First-principles data

O interstitial near the interface of SiO2 on both c-plane faces of 4H-SiC (model no. 3), interface 1, 4H-SiC(0001) (Si face) against a-SiO2, site 2.8 Å into the SiO2, nearest neighbours 2 Si for charge 0 and 2 Si for charge -2 by DFT-HSE06 (remark: one site in one model; shallow levels aren't counted; the defect moves or rebonds away from this site) => stable charge state at the VBM of 4H-SiC 0.00 e, equilibrium defect charge with EF aligned to the bottom of the conduction band of 4H-SiC -2 e